DFT results

gaseous TaOF3⁺, doublet, cation of: trifluorooxotantalum
functional: ωB97X-D3(BJ)
d(Ta–O): 1.890 Å
Ta–F interatomic distance (central atom to ligand): 1.808 Å
F-Ta-F bond angle (min.): 108 degrees
∠(F–Ta–F)_max: 113 degrees
smallest F–Ta–O bond angle: 107 degrees
widest angle at tantalum between Ta–F and Ta–O bonds: 109 degrees

gaseous Ta(O)H2⁻, singlet, anion of: dihydridooxotantalum
functional: ωB97X-D3(BJ)
remark: a ground state's spin is unsure
d(Ta–O): 1.733 Å
Ta–H interatomic distance (central atom to ligand): 1.863 Å
H–Ta–H interatomic angle: 135 degrees
H–Ta–O interatomic angle: 112 degrees

gaseous TaO, name: tantalum monoxide
functional: ωB97X-D3(BJ)
d(Ta–O): 1.683 Å

the second intermediate in the aqueous cleavage of the Ta-O bond of TaO(OH)2-OTaO(OH)2 (a cluster model of Ta2O5) by H2O2 (keeping its O-O bond), 3 further explicit waters, etchant at 1 mol/L, a path on which the metal first binds the new group; at this point: with the bond whole and a new group other than water on the metal
functional: B3LYP-D4/C-PCM
Ta–O(leaving group) distance: 1.921 Å

gaseous Ta(OMe)2⁺, triplet, cation of: dimethoxotantalum
functional: ωB97X-D3(BJ)
remark: a ground state's spin is unsure
Ta–O interatomic distance (central atom to ligand): 1.819 Å
O–Ta–O interatomic angle: 133 degrees

third saddle point along the reaction coordinate for Ta–O cleavage by HF₂⁻ in water (Ta₂O₅ modeled as a TaO(OH)₂-OTaO(OH)₂ cluster), 3 further explicit waters, etchant at 1 mol/L, a path on which the metal first binds the new group; at this point: 2 H transfers
functional: B3LYP-D4/C-PCM
Ta–O(leaving group) distance: 1.967 Å
magnitude of the imaginary wavenumber: 642 cm⁻¹

second intermediate in the aqueous cleavage of the Ta-O bond of TaO(OH)2-OTaO(OH)2 (a cluster model of Ta2O5) by two HF, 3 further explicit waters, etchant at 1 mol/L, its parts already together, a path on which the metal first binds the new group; at this point: with the bond whole and a new group other than water on the metal
functional: B3LYP-D4/C-PCM
Ta–O(leaving group) distance: 1.995 Å

gaseous Ta(O)H2, name: dihydridooxotantalum
functional: ωB97X-D3(BJ)
d(Ta–O): 1.694 Å
Ta–H interatomic distance (central atom to ligand): 1.793 Å
H–Ta–H interatomic angle: 119 degrees
H–Ta–O interatomic angle: 107 degrees